Computed values

formula; symmetry; case; method; remark; result
a free-standing (100) film of 8 cation layers cut from polar orthorhombic (Pca21) HfO2; -; polar axis c, bare; one-shot HSE06 on r2SCAN+rVV10 orbitals and geometries; not checked against measurements; "surface energy (mean of both faces) 1.5 J/m2; energy relative to the bulk monoclinic (P21/c) phase 375.3 meV per cation; energy of the crystal that it was cut from relative to the bulk monoclinic (P21/c) phase 71.9 meV per cation"
the reaction MoCl5* → MoCl4* + Cl* on Mo(110) precovered with 5.3 Cl per nm²; -; 1.12 nm² cell; r2SCAN+rVV10//rev-vdW-DF2; "the same calculation in rev-vdW-DF2 missed its lab check on clean surfaces' barriers; the layer rearranges into a higher form than its reference, and a lower one may exist; it may split as it lands; the barrier may be too low, as DFT didn't follow the whole path"; "activation barrier from the adsorbed reactant 0.41 eV; reverse activation barrier from the separately adsorbed products 1.56 eV"
Si; Fd-3m; Rh on Si's site at the Frank partial of interstitial type, Burgers vector 1/3⟨111⟩, line along ⟨110⟩, fault plane (111), core structure: 5/7 ring, with every atom fourfold, one defect per 15.4 Å of line; DFT (r2SCAN); this method missed its lab check; "binding energy to the dislocation (positive if they attract, Fermi level at mid-gap, charge 0 at the core and +1 in the bulk) 1.25 eV; binding energy to the dislocation (positive if they attract, charge +1) 1.07 eV; binding energy to the dislocation (positive if they attract, charge 0) 1.29 eV; binding energy to the dislocation (positive if they attract, charge -1) 1.52 eV"
wurtzite-type AlN with magnesium substituted on 4.17% and titanium on 4.17% of the cation sites; -; stress-free, one quasi-random Al44Mg2Ti2N48 cell; DFT (PBEsol); the same calculation in r2SCAN+rVV10 missed its lab check; electromechanical coupling kt² 8.7 %
dissociative electron capture by gaseous TaO2Cl to give TaO2⁻ and atomic chlorine; -; -; CCSD(T)//ωB97X-D3(BJ); not checked against measurements; thermochemical threshold energy at 0 K 2.13 eV
germanium; -; interstitial Ru atom, in the lowest form on its migration path; DFT (PBEsol); the same calculation in r2SCAN missed its lab check; relaxation volume (charge 0) 6.3 Å³
dizirconium silicide; I4/mcm; interstitial Si; r2SCAN + transition-state theory with r2SCAN vibrations; this method missed its lab check on diffusion in compounds; log10 of the defect's own diffusion coefficient in cm²/s at 300 °C (along c) -6.9
TiN; Fm-3m; cleavage on the (311) plane, cut between atomic planes 0.64 Å apart, with N outermost on one side and Ti on the other; DFT (r2SCAN); "not checked against measurements; r2SCAN probably overstates the clean faces' magnetism"; "relaxed work of separation (both faces together, in the 1×1 cell) 5.30 J/m²; rigid work of separation (both faces together, unrelaxed) 6.85 J/m²; peak traction (in rigid separation) 44.7 GPa; opening at the peak traction 0.52 Å; rigid work of separation per broken bond 1.27 eV"
Si dangling bond (backed by two N and one O) with added H near the interface of Si4O5N2 on Si(001); -; 1.9 Å into the amorphous Si4O5N2 from interface 1; HISS; "one site in one model; a lower structure may be missing; not checked against measurements"; passivation reaction energy (negative if exothermic) exchanging atoms with H2 molecules (Fermi level at mid-gap of Si) -1.32 eV
amorphous Ga-Zn mixed oxide with a molar Ga-to-Zn ratio of 1:2; -; "Ga atom (neighbours O at 1.86, 1.87, 1.96 and 2.23 Å; nearest metal Zn at 2.87 Å; 1.9 Å from the defect) with the most spin in its sphere at an O vacancy (charge +1; the missing O was bonded to 2 Ga and 1 Zn; nearest metals Zn at 1.8 Å, Ga at 1.9 Å, Ga at 2.3 Å, Zn at 2.8 Å and Ga at 3.4 Å)"; HSE06 on r2SCAN geometries; "a learned potential made the glass; it may ionize in a larger cell; this form is never the stable one in HSE06"; "net s spin on the atom (in its PAW sphere) 0.079 electrons; net p spin on the atom (in its PAW sphere) 0.075 electrons; net d spin on the atom (in its PAW sphere) 0.017 electrons"
gaseous SbCl2(OEt); -; name: dichloro(ethoxo)antimony; ωB97M-V//ωB97X-D3(BJ); the ion is at best metastable; change in the cation's energy on relaxing from the neutral's geometry -0.71 eV
α-quartz SiO2; P3221; N on O's site next to interstitial H, charge +1, spin 1/2, about C1 symmetry, nucleus: O with 2 Si at 1.61 to 1.62 Å, 3.26 Å from the atom with the most spin; PBEsol on HSE06 geometries; -; "isotropic ¹⁷O hyperfine coupling a -2.43 MHz; axial ¹⁷O hyperfine coupling b (A∥ = a + 2b) -1.91 MHz; quadrupole coupling eQVzz/h of ¹⁷O -4.94 MHz; net spin on the atom (in its Voronoi cell) 0.011 electrons"